Calculated properties

amorphous SiO<sub>2</sub> with 4.1 OH/nm², band of the Si-O stretch of OH bonded to Si (mixed with the motion of the slab's own bonds; one mode per cell) at the reacting site after the step O-H* + O-Hf(NEtMe)3* → (O)2Hf(NEtMe)2* + HNEtMe (earlier: Hf(NEtMe)4 binds at O-H and loses NEtMe as HNEtMe), cell area 1.5 nm² | r2SCAN+rVV10 (remark: not checked against measurements; one small patch, and a learned potential made the glass; the product may have lower forms; less sure, as it couples to atoms that were held) | infrared intensity (per cell, field normal to the surface): 11 km/mol
hydroxylated α-Al2O3(0001), with 15.3 bridging OH per nm², band of the O-H stretch of OH bonded to two Al (the higher in wavenumber of 2 such; 3 modes per cell) at the reacting site before the step Ru(chd)(CO)3 → Ru(chd)(CO)2* + CO (chd = 1,3-cyclohexadiene), 1.4 nm² cell | r2SCAN+rVV10 (remark: not checked against measurements) | infrared intensity (per cell, field normal to the surface): 36 km/mol
(0001) surface of β-Si<sub>3</sub>N<sub>4</sub> bearing 6.0 NH<sub>2</sub> and 6.0 NH per square nanometer, band of the twist of NH2 bonded to Hf and Si (mixed with the rock of NH2 bonded to Hf and Si; one mode per cell) at the reacting site before the step N-Hf(NH2)(NEtMe)2* + NH3 → N-Hf(NH2)2(NEtMe)* + HNEtMe (earlier: Hf(NEtMe)4 binds at N-H and loses NEtMe as HNEtMe, then NH3 replaces the grafted group's NEtMe with NH2, releasing HNEtMe), cell area 1.5 nm² | DFT-PBEsol (remark: not checked against measurements) | infrared intensity (per cell, field normal to the surface): 1.0 km/mol
H/Si(100)-(2×1) at 1 ML coverage (one H on each dimerized Si), band of the skeletal bend at CH bonded to two C and Ru (mixed with the antisymmetric Ru-C stretch of CH bonded to two C and Ru; the lower in wavenumber of 2 such; one mode per cell) at the reacting site after the step Si-H* + Ru(EtCp)(dmpd) → Si-Ru(EtCp)* + Hdmpd (dmpd = 2,4-dimethylpentadienyl), cell area 1.2 nm² | DFT-PBEsol (remark: not checked against measurements; the product may have lower forms; rough, from few k-points) | infrared intensity (per cell, summed over both in-plane directions): 7.8 km/mol